- dimerized Ge(100) (2×1) with a monolayer of H, one on each dimer atom, surface Ge atom (bonded to 3 Ge, and to Ta of the adsorbate; 0.3 Å above the adsorbate-free surface's top heavy atom) beside the adsorbed product of the step Ge-H* + Ta(NMe2)5 → Ge-Ta(NMe2)4* + HNMe2, coverage 0.78 per nm²: HSE06 ΔSCF on r2SCAN+rVV10 geometries (remark: its lab check passed, but had no case like this; a 3p hole stands in for the 3d one; the product may have lower forms) Ge 3d5/2 core ionization energy (relative to the vacuum level of the surface with no adsorbate, calibrated using one experimental peak) 33.32 eV, germanium 3d5/2 core-electron binding energy shift (ΔCEBE) from the same level in the substrate -0.38 eV